Simulation summary

[HSE] oxygen vacancy near the a-SiO2/a-InGaZnO4 interface (model 2), site with 2 In and 1 Si neighbors in amorphous InGaZnO4, 0.5 Å away from interface 2 (remark: one site in one model; a metastable level; the glass itself may hold the carrier; this method missed its lab check): transition level above valence band of amorphous InGaZnO4 (+1/0) = 1.79 eV, transition level below conduction band of amorphous InGaZnO4 (+1/0) = 0.83 eV, transition level above valence band of amorphous SiO2 (+1/0) = 2.53 eV, transition level below conduction band of amorphous SiO2 (+1/0) = 4.95 eV